{"formula": "Al₄Si₄C₇", "sg": "P-3m1, trigonal", "case": "(0001)-oriented surface", "xc": "DFT-r2SCAN", "surface energy per unit area [J/m^2]": 1.10}
{"formula": "HfGeO₄", "sg": "Cmmm, orthorhombic", "case": "(100)-oriented surface", "xc": "DFT-r2SCAN", "surface energy per unit area [J/m^2]": 1.20}
{"formula": "Ti₃Ru₃SiP₂", "sg": "P-62m, hexagonal", "case": "(20-21)-oriented surface", "xc": "r2SCAN+rVV10", "surface energy per unit area [J/m^2]": 2.36}
{"formula": "MgIn₄N₅", "sg": "I-4, tetragonal", "case": "(132)-oriented surface", "xc": "r2SCAN+rVV10", "surface energy per unit area [J/m^2]": 1.66}
{"formula": "LiNbO2", "sg": "P63/mmc", "case": "(0001) surface", "xc": "r2SCAN+rVV10", "remark": "may be polar", "surface energy per unit area [J/m^2]": 2.49}
{"formula": "OF", "sg": "C2/c, monoclinic", "case": "(20-3)-oriented surface", "xc": "r2SCAN+rVV10", "surface energy per unit area [J/m^2]": 0.11}
{"formula": "Be₂GeS₄", "sg": "I-4, tetragonal", "case": "(103)-oriented surface", "xc": "r2SCAN+rVV10", "remark": "may be polar", "surface energy per unit area [J/m^2]": 0.86}
{"formula": "KBaCuO₃", "sg": "Pbca, orthorhombic", "case": "(110)-oriented surface", "xc": "r2SCAN+U", "surface energy per unit area [J/m^2]": 0.44}
{"formula": "TlNbI₃Br₂Cl", "sg": "P1, triclinic", "case": "(121)-oriented surface", "xc": "r2SCAN+rVV10", "surface energy per unit area [J/m^2]": 0.16}
{"formula": "YGe₃", "sg": "Cmcm, orthorhombic", "case": "(150)-oriented surface", "xc": "DFT (LDA)", "surface energy per unit area [J/m^2]": 1.12}
{"formula": "ScGaAl₂", "sg": "P4/mmm, tetragonal", "case": "(112)-oriented surface", "xc": "DFT-r2SCAN", "surface energy per unit area [J/m^2]": 1.34}
{"formula": "Cs₆AuCd", "sg": "Amm2, orthorhombic", "case": "(001)-oriented surface", "xc": "r2SCAN+rVV10", "surface energy per unit area [J/m^2]": 0.10}
{"formula": "CsAgCdTeSe", "sg": "Pnma, orthorhombic", "case": "(210)-oriented surface", "xc": "r2SCAN+rVV10", "surface energy per unit area [J/m^2]": 0.42}
{"formula": "Th₂CH₂", "sg": "P-3m1, trigonal", "case": "(0001)-oriented surface", "xc": "r2SCAN+D4", "surface energy per unit area [J/m^2]": 0.94}
{"formula": "WMo₂Se₂S₄", "sg": "P3m1, trigonal", "case": "(10-17)-oriented surface", "xc": "r2SCAN+rVV10", "remark": "may be polar", "surface energy per unit area [J/m^2]": 1.18}
{"formula": "W₃N", "sg": "R-3c, rhombohedral", "case": "(11-26)-oriented surface", "xc": "DFT-r2SCAN", "surface energy per unit area [J/m^2]": 2.79}
{"formula": "MgMoN2", "sg": "P63/mmc", "case": "(0001) surface", "xc": "DFT-r2SCAN", "remark": "may be polar", "surface energy per unit area [J/m^2]": 3.79}
{"formula": "Mg2HfZr3N6", "sg": "C2/m", "case": "(131) surface", "xc": "DFT-PBEsol", "surface energy per unit area [J/m^2]": 1.39}
{"formula": "Cu₅HgSn₂Te₄Se₄", "sg": "P-42m, tetragonal", "case": "(101)-oriented surface", "xc": "DFT-r2SCAN", "surface energy per unit area [J/m^2]": 0.34}
{"formula": "Co₃PtSi₄", "sg": "R3, rhombohedral", "case": "(11-23)-oriented surface, NM calculation", "xc": "DFT-r2SCAN", "surface energy per unit area [J/m^2]": 1.48}
{"formula": "GeSb2", "sg": "P-3m1", "case": "(01-12) surface", "xc": "r2SCAN+rVV10", "surface energy per unit area [J/m^2]": 0.50}
{"formula": "Tm₃S₄", "sg": "C2/m, monoclinic", "case": "(201)-oriented surface", "xc": "r2SCAN+rVV10", "surface energy per unit area [J/m^2]": 0.79}
{"formula": "Sr₃Al₂O₆", "sg": "R-3c, rhombohedral", "case": "(12-32)-oriented surface", "xc": "DFT-r2SCAN", "surface energy per unit area [J/m^2]": 1.27}
{"formula": "TaSbO5", "sg": "Cc", "case": "(010) surface", "xc": "DFT-r2SCAN", "surface energy per unit area [J/m^2]": 1.35}